## Fe2CoNi3 in Cmmm, (100) surface, 3.5 Å film
PBEsol+DMFT results
calculated Eg: 0.0 eV